First-principles data

compound	case	theory	remark	result
(101) surface of α-cristobalite SiO<sub>2</sub> with a single-silanol density of 4.9 nm⁻²	Ru atom (in C7H11Ru; bonded to 5 C, and to 2 O of the surface) of the adsorbed product of the step O-H* + Ru(EtCp)(dmpd) → O-Ru(dmpd)* + EtCpH (dmpd = 2,4-dimethylpentadienyl), coverage 0.61 per nm²	PBEsol ΔSCF on r2SCAN+rVV10 geometries	its lab check passed, but had no case like this; its calibration, in a metal, may not carry over; the product may have lower forms; less sure for a transition metal in a compound	Ru 3d5/2 XPS peak position on a binding-energy scale zeroed at the adsorbate-free surface's vacuum level and calibrated with one measured line 286.35 eV
reduced-density amorphous InGaZnO<sub>4</sub> (ρ = 4.75 g cm⁻³)	O atom (bonded to 1 In and 3 Ga; 3.66 Å from the defect) at an O vacancy (charge 0; the missing O was bonded to 1 In, 1 Ga and 2 Zn; nearest metals Zn at 2.1 Å, Ga at 2.2 Å, In at 2.3 Å, Zn at 2.4 Å and Zn at 3.0 Å)	LAK on r2SCAN geometries	such values missed their lab check; a learned potential made the glass	¹⁷O NMR quadrupolar coupling parameter C_Q 4.70 MHz